The reaction 1/2 F2(g) → F(surface) on fluorine-modified NiSi(010) (initially bare, 7.1 adsorbed F/nm², Pnma indexing with b as the smallest lattice constant) (1.13 nm² cell) was studied in r²SCAN+rVV10 (remark: not checked against measurements; a rebuilt layer, which a real surface needn't reach; the starting surface has a lower form), where its avg. reaction energy, zero to current coverage equals -4.50 eV and its mean ΔE_rxn from 3.5 nm⁻² up to this coverage equals -4.34 eV.
Within r2SCAN, Mo at the Σ7 (21-30)[0001] symmetric tilt grain boundary in hcp Ru (substituting for Ru 0.8 Å from the boundary plane, one solute atom per 0.61 nm²) (remark: this method missed its lab check) is found to have a segregation energy relative to a substitutional site in bulk Ru (negative = favorable segregation) of -0.32 eV.
a near-interface Ge dangling bond with two Si and one Ge back-bonds at SiO2 on strain-relaxed Si0.75Ge0.25(001) (1.4 Å into the Si0.75Ge0.25 from interface 1, total charge 0, reaction: Ge• + H2 → Ge-H + H) was studied in r²SCAN+rVV10 (remark: one path at one site in one model; the released atom ends up bonded, not free; the same calculation in HSE06 missed its lab check), where its TS energy referenced to the separated reactants, neutral dangling bond and gas-phase H2 equals 1.42 eV, its final-state energy on the reaction path, measured from the unreacted neutral dangling bond and isolated H2 equals 0.56 eV and its reaction energy ΔE_r with non-interacting reactants and non-interacting products equals 1.56 eV.
the first transition state in the aqueous cleavage of the Si-O bond of Si(OH)3-OB(OH)2 (a cluster model of borosilicate glass) by OH⁻ (3 further explicit waters, etchant at 1 mol/L, associative path; at this point: Si-O forms and H transfer) was studied in B3LYP-D4/C-PCM, where its d(Si–O) for the bond to the leaving group equals 1.675 Å, its unsigned wavenumber of the imaginary mode equals 516 cm-1, its d(Si–O) of the forming bond equals 2.016 Å and its angle θ between the incipient bond and the bond to the leaving group (LG) equals 88 degrees.
Within PBEsol ΔSCF on r²SCAN+rVV10 geometries, a surface Ru atom (bonded to 6 Al and 4 Ru, and to Ti of the adsorbate; 0.1 Å below the adsorbate-free surface's top heavy atom) beside intact adsorbed Ti(OMe)4 on clean RuAl(110) surface (coverage 1.00 per nm²) (remark: its lab check passed, but had no case like this) is found to have a Ru 3d5/2 core-level shift with respect to the substrate line of 0.13 eV.
the aqueous half-reaction [MoF(OH)4(H2O)]⁻ + H⁺ + e⁻ ⇌ [MoF(OH)3(H2O)2]⁻ was studied in ωB97M-V/C-PCM//B3LYP-D4 with no outer waters (remark: the same calculation in ωB97M-V/SMD missed its lab check), where its standard reduction potential on the SHE scale equals -0.67 V.
Within HSE06, an O vacancy in alpha-quartz O2Si (charge +1, spin 1/2, about C1 symmetry, nucleus: Si with 4 O at 1.58 to 1.82 Å, part of the defect, 4.45 Å from the atom with the most spin) (remark: this charge is never the stable one; the isotropic part lacks core polarization) is found to have a smallest-magnitude principal value of the ²⁹Si hyperfine tensor of 0.38 MHz, an intermediate-magnitude principal value of the ²⁹Si hyperfine tensor of 0.39 MHz and a largest-magnitude principal value of the ²⁹Si hyperfine tensor of -0.44 MHz.
CH2 on unpassivated CoSi2(111), Si-Co-Si trilayer-terminated (coverage 0.91 per nm², intact) was studied in RPBE, where its closest bonding distance of adsorbate C to surface Si equals 1.85 Å.
SiMe3(NHSiMe3) adsorbed on bare TiN(100) (coverage 0.86 per nm², intact) was studied in rev-vdW-DF2 (remark: the same calculation in r2SCAN+rVV10 missed its lab check), where its E_ads (negative for stable adsorption) equals -0.78 eV.
the gas-phase ligand exchange Ni(CH2CHCH2)Cp + SiH2Cl2 → NiCpCl + SiH2ClCH2CHCH2 was studied in transition-state theory with Eckart tunneling on ωB97M-V//ωB97X-D3(BJ) (remark: not checked against measurements; needs a change of spin, so may be far slower), where its log10 of the per-collision reaction probability at 100 °C for the triplet pathway in the high-pressure limit equals -16.5, its log10 of the per-collision reaction probability at 200 °C for the triplet pathway in the high-pressure limit equals -14.1, its log10 of the per-collision reaction probability at 300 °C for the triplet pathway in the high-pressure limit equals -12.5 and its log10 of the per-collision reaction probability at 400 °C for the triplet pathway in the high-pressure limit equals -11.4.
the gas-phase DEA pathway of Co(SiCl3)(CO)2 with Co(SiCl3)(CO)⁻ as the ionic fragment and CO as the neutral fragment was studied in B2GP-PLYP-D3(BJ)//ωB97X-D3(BJ) (remark: not checked against measurements; a ground state's spin is unsure; spin-contaminated), where its thermochemical threshold E_th(0 K) equals -1.08 eV.
the reaction Pt(CH3)3(Cp)* → Pt(cyclo[CCHCHCHCH])(CH3)3* + H* on Si-terminated PtSi(011) (axes b < a < c) was studied in r²SCAN+rVV10//rev-vdW-DF2 (remark: the same calculation in rev-vdW-DF2 missed its lab check), where its activation energy from the adsorbed reactant equals 0.65 eV and its apparent activation energy relative to the gas-phase reactant equals -0.41 eV.
non-crystalline InGaZnO4 (defect-free) was studied in r²SCAN ΔSCF (remark: such values missed their lab check; a learned potential made the glass), where its change in the mean binding-energy difference O 1s less In 3d (relative to crystalline In2O3, highest of 8 quenched samples) equals 0.22 eV, its between-sample variability (1 s.d.) of the shift in the mean O 1s binding energy referenced to In 3d, for 8 quenched samples equals 0.07 eV, its change in the mean binding-energy difference O 1s less Zn 2p (relative to crystalline ZnO, mean over 8 quenched samples) equals -0.35 eV, its change in the mean binding-energy difference O 1s less Zn 2p (relative to crystalline ZnO, lowest of 8 quenched samples) equals -0.53 eV, its change in the mean binding-energy difference O 1s less Zn 2p (relative to crystalline ZnO, highest of 8 quenched samples) equals -0.26 eV and its between-sample variability (1 s.d.) of the shift in the mean O 1s binding energy referenced to Zn 2p, for 8 quenched samples equals 0.1 eV.
Interstitial O in cubic InP (space group F-43m) (in its lowest form at each charge) was studied in r2SCAN, where its Ω_rel at q = 0 equals 13.8 Å3, its lower bound over defect orientations of the formation energy change per unit tensile biaxial strain in the (001) plane, defect charge 0 equals -69 meV/%, its max. slope of formation energy vs. (001) biaxial tensile strain across orientational variants of the defect, charge 0 equals -45 meV/%, its lowest slope of formation energy vs. tensile strain among defect orientations, uniaxial stress along [110], charge 0 equals -69 meV/% and its highest slope of formation energy vs. tensile strain among defect orientations, uniaxial stress along [110], charge 0 equals 3 meV/%.
Within LAK + a Boltzmann-Landauer line model, a polycrystalline θ-CuAl2 interconnect line with no liner (trench twice as deep as wide, 295 K, diffuse walls, grains as long as the conductor is wide) (remark: not checked against measurements; some of the line model's inputs missed their lab checks; the grain boundaries' resistance may not be converged) is found to have a line resistance per unit length at 8 nm trench width of 1950 Ω/μm, a line resistance per unit length at 10 nm trench width of 1050 Ω/μm, a line resistance per unit length at 15 nm trench width of 354 Ω/μm, a line resistance per unit length at 20 nm trench width of 167 Ω/μm and a line resistance per unit length at 50 nm trench width of 17.4 Ω/μm.
regular O site near the interface between amorphous In3GaZn2O8 and amorphous Al2O3 on top of it (6.7 Å into the amorphous In3GaZn2O8 from interface 2, total charge +1, reaction: O-H → H on another O, sought towards the channel's middle) was studied in HISS (remark: one path at one site in one model; not checked against measurements), where its forward activation energy equals 0.23 eV, its reverse barrier equals 0.31 eV and its reaction energy ΔE_r (E_FS − E_IS) equals -0.09 eV.
SiF adsorbed on Si-terminated C54-TiSi2(111) precovered with 17.6 Si per nm² (1.36 nm² cell) was studied in optB88-vdW//rev-vdW-DF2 (remark: the same calculation in rev-vdW-DF2 missed its lab check on clean surfaces; the surface itself rearranges; the layer rearranges into a lower form than its reference; an adsorbed state may be short-lived; the layer has a lower arrangement that the search missed; the search may have missed a lower arrangement of the layer), where its change in adsorption energy relative to the clean surface (positive = weaker binding) equals -0.69 eV.
The band of the wag of SiH2 bonded to Ge and Si (mixed with the twist of SiH2 bonded to Ge and Si; one mode per cell) at the reacting site after the step Si2H6(g) → Si2H5* + H* (at the two atoms of one dimer (bare Si and bare Ge)) on clean Si(001)-2×1 (2.4 nm² cell) was studied in rev-vdW-DF2 (remark: not checked against measurements; the product may have lower forms), where its integrated IR absorption intensity per cell, polarised along the surface normal equals 2.9 km/mol.
Within rev-vdW-DF2, the decomposition of adsorbed SiClI to adsorbed SiI and adsorbed Cl on the silicon-terminated (10-11) face of hexagonal MoSi2 (remark: this method missed its lab check; the surface itself rearranges) is found to have an activation energy from the adsorbed reactant of 0.27 eV.
A Si atom (bonded to 2 H and 2 Cl, and to 2 Cu of the surface) of intact adsorbed SiH2Cl2 on clean Cu(111) surface (coverage 1.14 per nm²) was studied in PBEsol ΔSCF on r²SCAN+rVV10 geometries (remark: its lab check passed, but had no case like this), where its silicon 2p3/2 electron binding energy below the Fermi level after calibration against a single experimental peak equals 101.34 eV.
Within r²SCAN molecular dynamics, one impact of a neutral 8 eV He atom on bare W(100) (incident along the normal, on a line that passes 0.19 Å from W 1.5 Å below the top and 0.21 Å from W 4.7 Å below the top, slab at 0 K) (remark: one trajectory, not a mean) is found to have a kinetic energy of the retained atoms at the end of the 111 fs run of 0.29 eV, an increase in potential energy at the end of the 111 fs run of 0.28 eV and a final energy loss to the surrounding solid through damping after 111 fs of 0.02 eV.
The reaction O-H* + GaMe3 → O-GaMe2* + CH4 (first ligand exchange) on Ge(100)-(2×1) with OH-Ge-Ge-H dimers, all oriented the same way along the row (1.28 nm² cell) was studied in HSE06-D3(BJ)//r²SCAN+rVV10 (remark: not checked against measurements), where its E_ads before reaction (negative = bound) equals -1.05 eV, its energy change on going from the separated reactants to the separated products equals -1.33 eV, its best-site reaction energy including product desorption, from separated reactants to separated products (best of the sites found) equals -1.58 eV, its product-complex energy relative to the separated reactants (products adsorbed, not yet desorbed) equals -1.52 eV and its desorption energy of the gas-phase product equals 0.19 eV.
Within LAK on r²SCAN geometries, an O atom (bonded to 2 Ga and 1 Zn at 1.85 to 1.88 Å) in a-In–Ga–Zn–O with cation ratio In:Ga:Zn = 1:3:2 (defect-free, quenched sample 4) (remark: such values missed their lab check; a learned potential made the glass) is found to have an oxygen-17 quadrupolar coupling C_Q of 5.53 MHz.
Within r2SCAN, La on Al's site in alpha-Al2O3 (space group R-3c) (neutral, La relaxed off the site) is found to have an off-centre shift of lanthanum relative to the lattice site of 0.55 Å.
the gas-phase dissociative electron attachment e⁻ + InCl2(StBu) → InCl(StBu) + Cl⁻ was studied in PBE0-D3(BJ)//ωB97X-D3(BJ) (remark: not checked against measurements), where its thermochemical threshold E_th(0 K) equals 0.23 eV.
the gas-phase reaction [Ti(OEt)4]2 → 2 Ti(OEt)4 was studied in ωB97M-V//PBE0-D3(BJ) (remark: not checked against measurements), where its dissociation enthalpy at 298 K equals 121.8 kJ/mol, its free energy change ΔG for the reaction at 298 K, 1 bar equals 42 kJ/mol, its free energy change ΔG for the reaction at 500 K, 1 bar equals -9 kJ/mol and its free energy change ΔG for the reaction at 700 K, 1 bar equals -56 kJ/mol.
Within ωB97M-V//r²SCAN+rVV10, NH3 adsorbed on bare α-MoO3(010) (coverage 0.77 per nm², intact) is found to have an E_ads (negative for stable adsorption) of -0.37 eV.
Within harmonic transition-state theory on r²SCAN+rVV10//rev-vdW-DF2, the reaction TiCl* + H* → Ti* + HCl* on Al-terminated Al3Ti(110) (remark: the same calculation in rev-vdW-DF2 missed its lab check on barriers; a lower minimum lies just before the saddle) is found to have a log10 of the forward rate coefficient in s⁻¹ per surface site at 200 °C, for unit coverages of the reactants of -12.7, a log10 of the forward rate coefficient in s⁻¹ per surface site at 300 °C, for unit coverages of the reactants of -8.1 and a log10 of the forward rate coefficient in s⁻¹ per surface site at 400 °C, for unit coverages of the reactants of -4.9.
C on O's site next to F on O's site in bixbyite In2O3 (space group Ia-3) (in its lowest form at each charge) was studied in DD-r²SCAN (remark: not checked against measurements), where its V_rel (q = -1, E_F = VBM) equals 10.4 Å3, its trace of the relaxation volume tensor for q = -1, E_F at the CBM equals 4.7 Å3, its biaxial strain coefficient of the defect formation energy ((001) plane, tensile positive), lowest value over all orientations, charge state -1, Fermi energy at the valence-band edge equals -129 meV/%, its max. slope of formation energy vs. (001) biaxial tensile strain across orientational variants of the defect, q = -1, E_F = VBM equals -107 meV/%, its rate of change of the formation energy with uniaxial-stress tensile strain along [110], q = -1, Fermi energy at the valence band edge, lowest value over orientations equals -53 meV/% and its maximum strain derivative of the defect formation energy over orientations, uniaxial tension along [110], charge state -1, Fermi level at the VBM equals -21 meV/%.
Within optB88-vdW//rev-vdW-DF2, AlHBr2* on Mo(110) (remark: the same calculation in rev-vdW-DF2 missed its lab check on binding energies; some starts fell apart, so it may be short-lived) is found to have a ΔG_ads (harmonic approximation, 200 °C, 10 Pa) of -1.56 eV, a ΔG_ads (harmonic approximation, 300 °C, 10 Pa) of -1.30 eV and a ΔG_ads (harmonic approximation, 400 °C, 10 Pa) of -1.04 eV.
Within r²SCAN+rVV10, La-doped polar orthorhombic Hf0.5Zr0.5O2 (Pca2₁) with La on 6.25% of cation sites and charge-compensating vacancies on 1.56% of O sites ((001) film at 0% biaxial strain, one quasi-random Hf15Zr15La2O63 cell, uniform polarization reversal with the polar and spacer layers swapping roles) (remark: not checked against measurements; the band's highest image may be no saddle) is found to have an energy barrier for polarization reversal of 54.7 meV per formula unit.
a freestanding (010)-oriented Hf0.5Zr0.5O2 thin film 6 cation layers thick, cut from the ferroelectric orthorhombic Pca2_1 phase (polar axis c, Hf and Zr in alternate planes, with 2 × (O replaced by 2 F) on each face per 27 Å² cell) was studied in r²SCAN+rVV10 (remark: not checked against measurements; it may have no barrier to the lower form; only metastable), where its mean cation Bader charge Q_B in cation layer 1 from the surface, averaged over the upper and lower faces equals 2.76 e, its mean cation Bader charge Q_B in cation layer 2 from the surface, averaged over the upper and lower faces equals 2.68 e and its mean cation Bader charge Q_B in cation layer 3 from the surface, averaged over the upper and lower faces equals 2.67 e.